Task: estimate the r²SCAN result for HfVS₃ in C2/m.
Answer: ρ 5.55 g/cc, formation energy ΔE_cp relative to the most competing phases 17 meV atom⁻¹ and cohesive energy E_c 5.57 eV/atom

Task: estimate the r²SCAN result for Li₃IrH₆ in Im-3m.
Answer: ρ 2.66 g/cc, formation energy ΔE_cp relative to the most competing phases 36 meV atom⁻¹ and cohesive energy E_c 3.08 eV/atom

Task: estimate the r²SCAN result for GaZr₄P₂Te₄ in P2/m.
Answer: ρ 6.07 g/cc, formation energy ΔE_cp relative to the most competing phases 29 meV atom⁻¹, cohesive energy E_c 4.91 eV/atom and DOS(E_F) 0.41 per eV per atom

Task: estimate the r²SCAN result for Ti₃₆Si₁₇BiN₁₈ in P-6m2.
Answer: ρ 4.95 g/cc, formation energy ΔE_cp relative to the most competing phases 85 meV atom⁻¹, cohesive energy E_c 5.95 eV/atom and DOS(E_F) 0.37 per eV per atom

Task: estimate the r²SCAN+rVV10 result for strontium thioindate in I422.
Answer: ρ 4.12 g/cc and cohesive energy E_c 4.03 eV/atom

Task: estimate the r²SCAN result for Ta₁₂As₉S₈ in R3m.
Answer: ρ 9.68 g/cc, cohesive energy E_c 5.81 eV/atom and DOS(E_F) 0.198 per eV per atom

Task: estimate the r²SCAN result for La₂Y₃TaWO₁₂ in C2.
Answer: ρ 6.82 g/cc, formation energy ΔE_cp relative to the most competing phases 64 meV atom⁻¹ and cohesive energy E_c 7.17 eV/atom

Q: What does r²SCAN give for NaZr₃O₂N₂ in P6₃/mmc?
A: The ρ is 6.09 g/cc, the formation energy ΔE_cp relative to the most competing phases is 49 meV atom⁻¹, the cohesive energy E_c is 6.52 eV/atom and the DOS(E_F) is 0.39 per eV per atom.

Task: estimate the r²SCAN result for Er4Mg3Si2 in Cmmm.
Answer: ρ 6.17 g/cc, formation energy ΔE_cp relative to the most competing phases 84 meV atom⁻¹ and DOS(E_F) 0.48 per eV per atom

Task: estimate the r²SCAN+rVV10 result for KBaHgS₂F in Pmmn.
Answer: ρ 5.22 g/cc, formation energy ΔE_cp relative to the most competing phases 55 meV atom⁻¹ and cohesive energy E_c 3.71 eV/atom

Task: estimate the r²SCAN+rVV10 result for cadmium(II) selenide in Fm-3m.
Answer: ρ 7.03 g/cc, cohesive energy E_c 2.68 eV/atom and DOS(E_F) 0.043 per eV per atom
In the lab, CdSe (P63mc) shows a cohesive energy of 2.46 eV per atom (Born-Haber cycle). In the lab, CdSe (hexagonal, class 6mm, P63mc) shows a density of 5.68 g/cm³.

Task: estimate the r²SCAN+rVV10 result for LiGdHg₂₂Cd₈S₃₂ in P1.
Answer: ρ 6.64 g/cc, formation energy ΔE_cp relative to the most competing phases 52 meV atom⁻¹ and cohesive energy E_c 2.49 eV/atom

Task: estimate the r²SCAN result for Ca2NiCu2 in Immm.
Answer: ρ 4.62 g/cc, formation energy ΔE_cp relative to the most competing phases 28 meV atom⁻¹, cohesive energy E_c 3.41 eV/atom and DOS(E_F) 0.51 per eV per atom

Task: estimate the r²SCAN+rVV10 result for Rb₂TlPt₃Ir₃B₇N₇Te₁₂ in P3.
Answer: ρ 6.73 g/cc, formation energy ΔE_cp relative to the most competing phases 76 meV atom⁻¹ and cohesive energy E_c 5.17 eV/atom

Task: estimate the r²SCAN result for lacunar spinel GaV₄S₈ in F-43m.
Answer: ρ 3.85 g/cc, formation energy ΔE_cp relative to the most competing phases -19 meV atom⁻¹ and cohesive energy E_c 4.61 eV/atom

Task: estimate the r²SCAN+rVV10 result for PtTiS₄ in P3m1.
Answer: ρ 5.21 g/cc, formation energy ΔE_cp relative to the most competing phases 13 meV atom⁻¹ and cohesive energy E_c 4.84 eV/atom

Task: estimate the r²SCAN result for CsNb₄O₁₀ in C2/m.
Answer: ρ 4.21 g/cc, formation energy ΔE_cp relative to the most competing phases 45 meV atom⁻¹, cohesive energy E_c 6.46 eV/atom and DOS(E_F) 0.16 per eV per atom

Q: What does r²SCAN give for Pt₃Cd₇ in R3?
A: The ρ is 10.44 g/cc, the formation energy ΔE_cp relative to the most competing phases is 82 meV atom⁻¹, the cohesive energy E_c is 2.72 eV/atom and the DOS(E_F) is 0.37 per eV per atom.

Q: What does r²SCAN give for GeAs₂O₇ in Pa-3?
A: The ρ is 4.25 g/cc, the formation energy ΔE_cp relative to the most competing phases is 80 meV atom⁻¹ and the cohesive energy E_c is 4.24 eV/atom.

Q: What does r²SCAN give for Hg₃WO₅ in P3?
A: The ρ is 9.41 g/cc and the cohesive energy E_c is 3.79 eV/atom.

Q: What does r²SCAN give for Ti2Co2Ga10H in I4mm (no spin)?
A: The ρ is 7.14 g/cc, the cohesive energy E_c is 3.53 eV/atom and the DOS(E_F) is 0.325 per eV per atom.

Task: estimate the r²SCAN result for LaLuTeO6 in P212121.
Answer: ρ 7.08 g/cc, formation energy ΔE_cp relative to the most competing phases 8 meV atom⁻¹ and cohesive energy E_c 5.81 eV/atom

Q: What does r²SCAN give for NbO(PO4) in Pca21?
A: The ρ is 3.38 g/cc, the formation energy ΔE_cp relative to the most competing phases is -39 meV atom⁻¹ and the cohesive energy E_c is 6.13 eV/atom.

Task: estimate the r²SCAN+U result for tetragonal SrCuO₂.
Answer: ρ 5.76 g/cc and formation energy ΔE_cp relative to the most competing phases 11 meV atom⁻¹
Measurements on SrCuO2 (Cmcm) find a density of 5.32 g/cm³ (single crystal, X-ray density).